Calculated properties

r2SCAN predicts that Mg_Si substitutional defect in the Si core of a pure-edge Lomer dislocation in carborundum (SiC) in F-43m (Burgers vector 1/2⟨110⟩, line along ⟨110⟩, glide plane (001), core structure: 5/7 ring, one defect per 12.3 Å of line) (remark: the crystal between the cell's cores is strongly sheared) has a shortest interatomic distance to Mg at the core in charge state -1 of 2.15 Å, a Löwdin Q(Mg), core site, charge state -1 of 1.53 e, a local magnetic moment of Mg at the dislocation core, charge state -1 (Hirshfeld partitioning) of 0.05 μ_B, a separation between the most favourable binding site and the centre of the dislocation core in charge state -1 of 1.7 Å and a Voronoi excess volume, before segregation, of its most favourable core site at charge -1 of 14.5 %.
r2SCAN+rVV10//rev-vdW-DF2 gives Cp-covered Al-terminated NiAl(100) (periodic surface cell of 1.0 square nanometres) (remark: not checked against measurements; a forced packing, past saturation) an E_form per adsorbate (mean, 5.0 nm⁻², reference states CH4(g), H2(g)) of 5.83 eV and an E_form per adsorbate (mean, 6.0 nm⁻², reference states CH4(g), H2(g)) of 6.34 eV.
r2SCAN gives an O atom (bonded to 1 In, 1 Ga and 1 Zn; 3.01 Å from the defect) at an O vacancy holding one H (charge -1; as H on metal; the missing O was bonded to 1 In, 1 Ga and 1 Zn; nearest metals Ga at 1.7 Å, In at 2.2 Å, Zn at 2.4 Å, Zn at 3.1 Å and Zn at 3.2 Å) in amorphous In-Ga-Zn-O (In:Ga:Zn = 1:1:2) (remark: not checked against measurements; a learned potential made the glass; it may ionize in a larger cell; metals trap two of the electrons, and in HSE06 such forms are almost never as stable as charge +1; without the cell's charged background, about 0.2 eV higher per unit of positive charge; with the core hole its sign may differ) an O 1s binding energy shift in the initial-state approximation, relative to the O mean in the pristine film of -0.43 eV and an initial-state O 1s core-level binding energy shift relative to the same atom in the defect-free structure of -0.17 eV.
r2SCAN predicts that a Ga atom (bonded to 5 O at 1.82 to 2.12 Å) in amorphous In-Ga-Zn oxide (In:Ga:Zn = 2:3:1) (defect-free, quenched sample 5) (remark: such values missed their lab check; a learned potential made the glass) has a C_Q(⁷¹Ga) of -14.1 MHz and an asymmetry parameter of the nuclear quadrupole interaction of 0.52.
LAK on r2SCAN geometries gives a Zn atom (bonded to 4 O; 3.75 Å from the defect) at an O vacancy (charge 0; the missing O was bonded to 2 Ga and 1 Zn; nearest metals Ga at 1.5 Å, Ga at 1.6 Å, Zn at 2.4 Å, Zn at 3.1 Å and Ga at 3.2 Å) in amorphous gallium-zinc oxide (2:1 Ga:Zn) (remark: such values missed their lab check; a learned potential made the glass) a C_Q(⁶⁷Zn) of -24.1 MHz.
r2SCAN predicts that diffusion of Ta-site Au via Ta vacancies in theta-tantalum(III) nitride in P-6m2 (path: the lowest for long-range travel within one plane) (remark: a rival form or path lies close; not checked against measurements) has a lowest eigenvalue of the saddle-point elastic dipole tensor relative to the orientation-averaged ground state (positive for lattice expansion) of -4.1 eV, a middle principal value of the elastic dipole difference between the transition state and the orientational average of the ground state, positive for expansion of -1.7 eV and a largest eigenvalue of ΔP_ij = P_ij(saddle) − ⟨P_ij(ground state)⟩ averaged over orientations (positive for lattice expansion) of 13.7 eV.
detailed balance with unit sticking on r2SCAN+rVV10//rev-vdW-DF2 gives SiCl3CH3 on Co/Si-terminated CoSi2(110) (remark: the same calculation in rev-vdW-DF2 missed its lab check on binding energies) a desorption rate constant at 200 °C, log10(k/s⁻¹) of 11.1, a desorption rate constant at 300 °C, log10(k/s⁻¹) of 11.9 and a desorption rate constant at 400 °C, log10(k/s⁻¹) of 12.4.
r2SCAN gives a Ga atom (bonded to 4 O; 3.93 Å from the defect) at an O vacancy (charge 0; the missing O was bonded to 2 In and 1 Ga; nearest metals Ga at 1.4 Å, In at 2.0 Å, In at 2.0 Å, Ga at 3.1 Å and Zn at 3.1 Å) in underdense amorphous InGaZnO4 of density 4.75 g/cm³ (remark: such values missed their lab check; a learned potential made the glass) a C_Q(⁷¹Ga) of 12.9 MHz and an asymmetry parameter of the nuclear quadrupole interaction of 0.48.
HSE06 predicts that wurtzite-structure ZnO with 16.7% of its cation sites occupied by Co (σ = 0, single SQS configuration, Zn40Co8O48) (remark: not checked against measurements; an electronic state is unsure) has an a lattice parameter of 3.252 Å and a c lattice parameter of 5.220 Å.
r2SCAN+rVV10 predicts that the etch step (*Si)GeF3 → *SiF + GeF2(g) (GeF2 leaving; once the site has reacted with 2 F2; Ge in place of the reacting Si atom) on Si(100)-(2×1):F with one F on each dimer atom (in-plane supercell area: 1.18 nm2) (remark: this method missed its lab check on barriers) has a reaction barrier of 1.17 eV.
ωB97X-D3(BJ) gives the activated complex through which RuHCl3 and SiH4 exchange ligands in the gas phase to form RuH2Cl2 and SiH3Cl (on the singlet potential energy surface) (remark: spin-contaminated) an imaginary-mode wavenumber (magnitude) of 164 1/cm, a r_Ru–Si (extra reactant–reactant bond) of 2.52 Å, a Ru-Si Mayer bond order (extra bond between the reactants) of 0.58, a r_H–Si (extra reactant–reactant bond) of 2.12 Å, a H-Si Mayer bond order (extra bond between the reactants) of 0.12 and a sum of Hirshfeld atomic charges Σq over the fragment from reactant 1 of -0.01 e.
RPBE//rev-vdW-DF2 gives the reaction Rh(MeCp)(chd)* → Rh(chd)* + (MeCp)* on Rh(111) precovered with 1.3 (MeCp) per nm² (1.57 nm² cell, chd: 1,3-cyclohexadiene) (remark: the saddle is mainly another motion than the bond's breaking; the reactant is unbound in this method, so this means little) an activation energy from the adsorbed reactant of 1.03 eV.
PBEsol (partly with r2SCAN force constants) + T-matrix and Boltzmann transport gives Sn on As's site in zinc-blende GaAs in F-43m (charge +1, 2 unpaired electrons, no free-carrier scattering, 1e20 defects/cm³, 300 K, relaxation-time approximation) (remark: the same calculation in r2SCAN missed its lab check on dopants that give free carriers; the defect's scattering is probably a little low; leaves out scattering by the defect's spin or reorientation; rough, as its electronic state depends on the k-points) a phonon frequency at 50% cumulative lattice thermal conductivity of 1.3 THz and a phonon mean free path Λ corresponding to a normalized cumulative thermal conductivity of 50% of 190 nm.
DD-PBE0 on HSE06 geometries predicts that the S_O–C_Si center in alpha-quartz silicon(IV) oxide in P3_221 (charge +1, spin 1/2, about C1 symmetry, nucleus: Si with 3 O at 1.61 Å and 1 S at 2.09 Å, 2.09 Å from the atom with the most spin) (remark: the isotropic part lacks core polarization) has an isotropic hyperfine interaction with the ²⁹Si nucleus of 28.0 MHz and an anisotropic ²⁹Si hyperfine constant b (A∥ = a + 2b) of 0.44 MHz.
TASK gives O-deficient site (V_O) with 2 F added, close to the monoclinic HfO2(001)/a-SiO2 interface (interface 1, 5.9 Å deep in the monoclinic HfO2) (remark: one site in one model; involves a charge at which the stack's own anions bond to each other; its depth differs with its charge; the same calculation in HSE06 missed its lab check) a Fermi level above the monoclinic HfO2 VBM at which charge states +2 and +1 have equal formation energy of 0.46 eV.
HSE06 on r2SCAN geometries predicts that bulk BP (F-43m) in which Si substitutes for 3.12% of the B (N_Si = 1.3×10²¹ cm⁻³) (periodic neutral impurities, r2SCAN lattice of the undoped host, spin-orbit coupling neglected) (remark: this method missed its lab check) has a Fermi level relative to the valence band maximum of 2.165 eV, an electron effective mass from the plasma frequency of 0.416 m0 and a Drude plasma frequency of 2.11 eV.
r2SCAN+rVV10 gives a bilayer of HfSSe (S-Hf-Se from the bottom) with its upper layer shifted 5/12 of the cell's long diagonal from AbC CaB stacking (sites lettered from the bottom, anions in capitals, AbC AbC is at 1/3) (remark: not checked against measurements) a ΔE relative to AbC AbC stacking of 11.25 meV per unit cell, a vertical separation between the closest atomic planes of neighboring layers of 3.152 Å and an electrostatic potential step Δφ across the slab (vacuum above minus below) of -90.4 mV.
r2SCAN+rVV10 predicts that polar orthorhombic Hf0.5Zr0.5O2 (space group Pca2_1) with 3.12% of the cations replaced by Sc and 1.56% of the anions replaced by F (σ = 0, single SQS configuration, Zr16Hf15ScO63F) (remark: not checked against measurements) has an average high-frequency dielectric constant ε_∞ of 4.86.
HSE06 gives Fe_Y in bixbyite yttrium sesquioxide (charge -2, spin 3/2, on the Y site with 6 O at a mean 2.28 Å, about C1 symmetry, nucleus: O with 1 Fe at 2.14 Å and 3 Y at 2.22 to 2.28 Å, 2.14 Å from the atom with the most spin) a ¹⁷O isotropic hyperfine coupling constant of -3.70 MHz, a ¹⁷O dipolar hyperfine coupling T (A∥ = a_iso + 2T) of 1.04 MHz, a ¹⁷O NQCC of -1.66 MHz, a nuclear quadrupole coupling asymmetry η of 0.50, an atomic spin population (Voronoi partitioning) of 0.014 electrons and a net s-electron spin within the atom's projector augmented-wave sphere of 0.001 electrons.
r2SCAN gives a Zn atom (with a share of the trapped electrons; neighbours O at 2.03, 2.04 and 2.08 Å; nearest metal Ga at 2.48 Å; 2.61 Å from the defect) at interstitial H (charge -1; as a hydroxyl; nearest metals Zn at 2.4 Å, Zn at 2.5 Å, Zn at 2.5 Å, Zn at 2.6 Å and Ga at 2.8 Å) in amorphous gallium-zinc oxide (1:5 Ga:Zn) (remark: not checked against measurements; a learned potential made the glass; metals trap two of the electrons, and in HSE06 such forms are almost never as stable as charge +1; includes a lasting rearrangement of the glass; without the cell's charged background, about 0.2 eV higher per unit of positive charge; with the core hole its sign may differ) a Zn 1s binding energy shift in the initial-state approximation, relative to the Zn mean in the pristine film of 0.71 eV and an initial-state Zn 1s core-level binding energy shift relative to the same atom in the defect-free structure of 1.23 eV.
r2SCAN on HSE06 geometries gives the Si_Hf–Ca_Hf center in monoclinic hafnium(IV) oxide (charge -1, spin 1/2, about C1 symmetry, nucleus: O with 1 Si at 1.83 Å and 2 Hf at 2.12 Å, 2.48 Å from the atom with the most spin) (remark: this charge is never the stable one; in a test radical the isotropic part was over 25% off the all-electron value) a ¹⁷O isotropic hyperfine coupling constant of -4.35 MHz and a ¹⁷O dipolar hyperfine coupling T (A∥ = a_iso + 2T) of -4.23 MHz.
G0W0@ωB97X-D3(BJ)//ωB97X-D3(BJ) gives gaseous SbMe2(NEtMe) (name: (ethylmethylamido)dimethylantimony) (remark: not checked against measurements) a binding energy of occupied level 14 counted down from the HOMO, degenerate levels counted once of 19.4 eV, a binding energy of occupied level 15 counted down from the HOMO, degenerate levels counted once of 21.7 eV, a binding energy of occupied level 16 counted down from the HOMO, degenerate levels counted once of 22.6 eV, a binding energy of occupied level 17 counted down from the HOMO, degenerate levels counted once of 23.8 eV and a binding energy of occupied level 18 counted down from the HOMO, degenerate levels counted once of 27.2 eV.
HSE06 gives Al_Cd in ordered Mg0.75Cd0.25Te in P-43m (atomically ordered alloy, each species in equilibrium with its pure elemental phase) (remark: not checked against measurements) a ΔH_f (E_F = E_VBM + E_g/2) of 0.14 eV, a q minimizing the formation energy E_f(q) at E_F = E_g/2 above the VBM of 1 e, a defect formation energy at the valence band maximum (q = +1) of -1.23 eV and a defect formation energy at the valence band maximum (q = -1) of 3.94 eV.
optB86b-vdW on r2SCAN geometries predicts that Pd_i in vanadium aluminium carbide (V2AlC) in P6_3/mmc (remark: not checked against measurements) has an E_sol(Pd) vs. bulk Pd of 1.94 eV.